First-principles data

- gaseous CuF, name: copper monofluoride: B2GP-PLYP-D3(BJ)//ωB97X-D3(BJ) (remark: not checked against measurements) vertical electron affinity 1.25 eV, adiabatic EA 1.25 eV, E(neutral) − E(anion) at the anion's equilibrium geometry 1.37 eV
- SiCl2N(CH3)2(ads) on NbSi2(10-12) with Si termination: rev-vdW-DF2 (remark: this method missed its lab check) formation energy, gas references CH4, NH3, SiH4, HCl and H2 -1.88 eV
- B–O bond cleavage in B(OH)F-OSi(OH)3 (a borosilicate glass cluster model) by H3PO4 in aqueous solution, 3 additional explicit water molecules, 1 M etchant, associative mechanism: B3LYP-D4/C-PCM (remark: this method missed its lab check) Gibbs free energy at 25 °C of the upper point relative to the lower point (points taken from the ωB97M-V barrier) 47.5 kJ mol⁻¹
- reaction Mo(CH2CHCH2)Cp(CO)2* → Mo(CH2CHCH2)(CO)2* + (Cp)* on Mo(110) precovered with 1.7 CH2CHCH2 per nm², cell cross-section 1.75 nm^2: harmonic transition-state theory on rev-vdW-DF2 (remark: this method missed its lab check on clean surfaces' barriers; an adsorbed state may be short-lived; a lower path may have been missed; only an estimate, as no saddle converged; may be too fast, as any rise to the separated fragments isn't counted; DFT didn't follow the whole path) decadic logarithm of the forward rate coefficient in s⁻¹ at 200 °C -16.2, decadic logarithm of the forward rate coefficient in s⁻¹ at 300 °C -10.8, decadic logarithm of the forward rate coefficient in s⁻¹ at 400 °C -7.1
- fcc Ir(100) with one adsorbed Ti atom per cell, 118 Å² surface cell: r2SCAN d(Ir–Ti), mean over bonds between added atoms and substrate 2.67 Å
- Ru (0001), bare, reaction Hf(NMe2)4 → C8H23HfN4* + H* (by C-H scission; Hf(NMe2)4 = tetrakis(dimethylamido)hafnium) at a full inhibitor layer of HCOOH (bound by HCOOH → CHO2* + ½ H2; 7.6 per nm²), supercell area 1.57 nm², p_gas = 10 Pa: transition-state theory on optB88-vdW//r2SCAN+rVV10 (remark: not checked against measurements; the inhibitors move aside, over an unknown barrier; with estimated vibrations) E_a(from adsorbed state, 250 °C) in the Arrhenius rate law 0.95 eV, log10 of the rate constant from the adsorbed state in s⁻¹ at 250 °C -0.6, log10(k_−1/s⁻¹) for the reverse step at 250 °C 4.7, log10 of the reactive sticking probability at 250 °C -10.0
- a-InGaZnO4 at a low density of 5.53 g/cm³, O atom (bonded to 1 In, 1 Ga and 2 Zn; 3.22 Å from the defect) at an O vacancy (charge 0; the missing O was bonded to 2 In and 1 Ga; nearest metals In at 1.5 Å, In at 2.0 Å, Ga at 2.9 Å, Ga at 3.2 Å and In at 3.2 Å): LAK on r2SCAN geometries (remark: such values missed their lab check; a learned potential made the glass) oxygen-17 quadrupolar coupling C_Q -2.69 MHz
- gas-phase ligand exchange NbH3Cp2 + SiH3N(CH3)2 → NbH2(N(CH3)2)Cp2 + SiH4: PBE0-D3(BJ)//ωB97X-D3(BJ) (remark: not checked against measurements) ΔH‡(298 K) relative to separated reactants on the singlet surface 145.5 kJ mol⁻¹
- wurtzite Ga0.75Sc0.25N with Gd on 8.33% of the cation sites, stress-free, one quasi-random Ga32Sc12Gd4N48 cell, single domain: PBEsol (remark: not checked against measurements) piezoelectric constant e33 1.88 C m⁻², piezoelectric constant e31 -0.54 C m⁻², piezoelectric constant e15 -0.28 C m⁻², e31,f -1.55 C m⁻²
- dried amorphous SiO2, with strained, exposed Si and 1.4 free OH per nm², reaction O-H* + HfCl4 → O-HfCl3* + HCl (first ligand exchange), periodic surface cell, 1.45 nm²: RPBE//r2SCAN+rVV10 (remark: not checked against measurements; one patch of a glass that a learned potential made) E_ads of the unreacted molecule (negative = bound) 0.16 eV, net reaction energy including product desorption, from separated reactants to separated products 0.26 eV, reaction energy excluding product desorption (separated reactants to adsorbed products) 0.31 eV, desorption energy of the volatile product -0.06 eV
- a-InGaZnO (In:Ga:Zn = 10:1:1), O atom (of a hydroxyl; neighbours Zn at 1.97 Å (which has 4 O), In at 2.28 Å (6 O), In at 2.45 Å (6 O); H at 0.992 Å; 0.99 Å from the defect) at interstitial H (charge -1; as a hydroxyl; nearest metals In at 2.6 Å, Zn at 2.6 Å, In at 2.7 Å, In at 2.8 Å and Zn at 2.9 Å): r2SCAN ΔSCF (remark: a learned potential made the glass; it may ionize in a larger cell; metals trap two of the electrons, and in HSE06 such forms are almost never as stable as charge +1; without the cell's charged background, about 0.2 eV higher per unit of positive charge) XPS chemical shift ΔE_b of the O 1s level relative to its mean in the defect-free film 1.42 eV
- clean Cu2O(111), reaction Cu* + Htfac(g) → Cu vacancy holding 1 H + Cu(tfac)(g) (tfac = trifluoroacetylacetonate) at a top Cu atom (originally bonded to 1 O), 1.24 nm^2 surface supercell: rev-vdW-DF2//r2SCAN+rVV10 (remark: r2SCAN+rVV10 missed its lab check on which materials etch; its electronic state is in doubt) net reaction energy per atom removed 1.47 eV
- strontium–mercury neutral-atom pair in isolation, lowest state found, φ defined by V(r) = (Z_1Z_2e²/4πε_0r)φ(r): scalar-relativistic r2SCAN (remark: not checked against measurements) interatomic screening function at 0.8 Å separation 0.0125, interatomic screening function at 0.9 Å separation 0.00865, interatomic screening function at 1 Å separation 0.00603, interatomic screening function at 1.1 Å separation 0.00427, interatomic screening function at 1.2 Å separation 0.00306, interatomic screening function at 1.3 Å separation 0.00222
- outward migration of carbon at Pd(111), from the preferred subsurface site in the top 2.15 Å to the preferred adsorption site, at 1.7 C atoms per nm²: RPBE + harmonic transition-state theory on rescaled rev-vdW-DF2 geometries and vibrations rate constant at 200 °C expressed as log₁₀(k/s⁻¹) 4.3, rate constant at 300 °C expressed as log₁₀(k/s⁻¹) 5.8, rate constant at 400 °C expressed as log₁₀(k/s⁻¹) 6.8
- NH3 adsorption on NH2- and H-covered Si(100)-2×1, one NH2 and one H per dimer, all NH2 on the same side of the row, non-dissociative adsorption, θ = 0.85 nm⁻²: RPA+rSE@PBEsol//r2SCAN+rVV10 (remark: not checked against measurements) ΔE_ads (negative means binding) -0.40 eV
- fluorine–zirconium neutral-atom pair in isolation, lowest-lying state found, measured from the free-atom dissociation limit: scalar-relativistic Hartree-Fock (remark: not checked against measurements) interatomic potential at 1.6 Å -2.773 eV
- wurtzite Al0.83Sc0.17N containing 12.5 at.% indium relative to total cations, stress-free, Al34Sc8In6N48 SQS supercell, one configuration: r2SCAN+rVV10 (remark: the same calculation in HSE06 missed its lab check) calculated E_g (counting any defect levels) 3.47 eV
- formation of Mo(NH)F2* and H* from Mo(NH2)F2* on the Mo/N-terminated β-Mo2N(001) slab: harmonic transition-state theory on optB88-vdW//rev-vdW-DF2 (remark: the same calculation in rev-vdW-DF2 missed its lab check on barriers) decadic logarithm of the forward rate coefficient in s⁻¹ at 200 °C 2.5, decadic logarithm of the forward rate coefficient in s⁻¹ at 300 °C 4.4, decadic logarithm of the forward rate coefficient in s⁻¹ at 400 °C 5.7, common logarithm of the rate constant of the back reaction in s⁻¹ per site, at 300 °C and unit coverages 2.0
- Gd in place of Hf paired with a vacancy of O at the 180° domain wall on (010) in polar orthorhombic (Pca21) Hf0.5Zr0.5O2, with the tetragonal pattern reversed and the polar layers in register, which is locally Pbca, cations ordered in planes that alternate along c, charge +1, defect at (0, 0, 0) and (0.25, -0.25, -0.25) of the non-polar parent's cell, 3-fold O site, one defect per 53 Å² of wall, wall moving with oxygen crossing the cation plane: LDA on r2SCAN+rVV10 geometries (remark: not checked against measurements) activation energy for motion of an equal area of pristine domain wall 0.766 eV
- a-InGaZnO (In:Ga:Zn = 4:2:3), In atom (bonded to 6 O at 2.08 to 2.34 Å), sample 4, generated by quenching, no defect introduced: LAK on r2SCAN geometries (remark: such values missed their lab check, which had only other elements; a learned potential made the glass; the sign means little, as η is near 1) indium-115 quadrupolar coupling C_Q 198 MHz
- gas-phase reaction Ru(chd)(CO)3 → Ru(chd)(CO)2 + CO, chd: 1,3-cyclohexadiene: a collision-limit estimate on r2SCAN-D4//PBE0-D3(BJ) with Lindemann falloff (remark: not checked against measurements) lg(k_upper / s⁻¹) at 300 °C, 100 Pa of N2 1.9
- hexagonal YZnAl (space group #194), r2SCAN-optimized geometry: HSE06 + Boltzmann transport with a constant relaxation time (remark: the same calculation in r2SCAN missed its lab check on Hall coefficients for a constant mean free path) ordinary R_H at 295 K (H ∥ a, low-field limit, negative if electron-like) 0.730 ×10⁻¹⁰ m³/C, normal Hall coefficient at 295 K in a weak magnetic field parallel to c (negative for n-type conduction) 2.85 ×10⁻¹⁰ m³/C, ordinary ⟨R_H⟩ (295 K, B → 0, orientation average) 1.44 ×10⁻¹⁰ m³/C
- adlayer of PtCp on Si-terminated PtSi(011) (axes b < a < c), cell cross-section 1.58 nm^2: r2SCAN+rVV10//rev-vdW-DF2 (remark: not checked against measurements) adlayer formation energy per adsorbate at 0.6/nm², with bulk Pt, gaseous CH4 and gaseous H2 as reference states 5.54 eV, adlayer formation energy per adsorbate at 1.9/nm², with bulk Pt, gaseous CH4 and gaseous H2 as reference states 5.56 eV, adlayer formation energy per adsorbate at 2.5/nm², with bulk Pt, gaseous CH4 and gaseous H2 as reference states 5.60 eV, adlayer formation energy per adsorbate at 3.2/nm², with bulk Pt, gaseous CH4 and gaseous H2 as reference states 5.65 eV, adlayer formation energy per adsorbate at 5.1/nm², with bulk Pt, gaseous CH4 and gaseous H2 as reference states 6.23 eV
- bare NiAl(110): r2SCAN+rVV10 d-band center ε_d (top-layer Ni, vs. E_F) -1.64 eV
- hydroxylated wurtzite ZnO(0001) with a bridging OH density of 5.6 × 10¹⁴ cm⁻², adsorbed product of the step O-InMe2* + H2O → O-InMe(OH)* + CH4 (earlier: InMe3 binds at O-H and loses Me as CH4), surface coverage 0.92 nm⁻²: r2SCAN on r2SCAN+rVV10 geometries (remark: the slab has an unscreened polarization field; the product may have lower forms) adsorbate-induced vacuum level shift relative to the adsorbate-free surface 0.75 eV
- subsurface boron occupying an interstitial position in Pt(111), 2.1 B nm⁻², minimum-energy site for 2.15 Å ≤ depth ≤ 4.3 Å: r2SCAN+rVV10 on rescaled rev-vdW-DF2 geometries (remark: the same calculation in rev-vdW-DF2 missed its lab check on pure metals) boron absorption energy (gas reference: BH3 minus 3/2 H2, negative for exothermic uptake) -1.40 eV, energy relative to the B adatom 0.30 eV
- dissociation step *CHOH → *CH + *OH on the Al-terminated (001) facet of theta-phase CuAl2: rev-vdW-DF2 (remark: not checked against measurements) reaction energy with each species adsorbed separately -1.66 eV
- a-InGaZnO (In:Ga:Zn = 2:1:3), Zn atom (bonded to 4 O; 2.46 Å from the defect) at interstitial H (charge -1; as a hydroxyl; nearest metals Zn at 2.3 Å, Zn at 2.4 Å, Zn at 2.5 Å, In at 2.5 Å and Zn at 2.7 Å): LAK on r2SCAN geometries (remark: such values missed their lab check; a learned potential made the glass; it may ionize in a larger cell; metals trap two of the electrons, and in HSE06 such forms are almost never as stable as charge +1; includes a lasting rearrangement of the glass) ⁶⁷Zn quadrupole coupling constant (C_Q) 39.3 MHz
- P21/c monoclinic ZrO2 with cation-site Sc (12.5%) and anion-site F (6.25%), stress-free, Zr28Sc4O60F4 SQS supercell, one configuration: r2SCAN+rVV10 mean strain-clamped static permittivity, electronic plus ionic 18.6, lowest principal clamped static permittivity ε^S 15.8, middle principal static relative permittivity at fixed strain 19.6, largest principal static relative permittivity ε^S 20.2
- the gas-phase dissociative ionization e⁻ + WCpH2 → WCpH + H⁺ + 2 e⁻: PBE0-D3(BJ)//ωB97X-D3(BJ) (remark: not checked against measurements; a ground state's spin is unsure) 0 K thermochemical threshold energy 16.57 eV
- polar dissociation of an isolated Ru(CO)4(PH3) molecule to Ru(CO)3(PH3)⁻ and CO⁺ by electron impact: r2SCAN-D4//ωB97X-D3(BJ) (remark: not checked against measurements) 0 K thermochemical threshold energy 13.74 eV
- tetragonal YNi2Si2 (space group #139), r2SCAN-optimized geometry: r2SCAN with spin–orbit coupling + Boltzmann transport with a constant mean free path (remark: not checked against measurements) orbital magnetoresistance with the field perpendicular to the current (three-axis average, field × mean free path = 100 T nm) 0.78 %, orbital magnetoresistance with the field perpendicular to the current (three-axis average, field × mean free path = 1000 T nm) 22 %, relative resistivity change from orbital motion in a longitudinal magnetic field, averaged over three axes at Bℓ = 100 T nm 0.38 %, relative resistivity change from orbital motion in a longitudinal magnetic field, averaged over three axes at Bℓ = 1000 T nm 9.8 %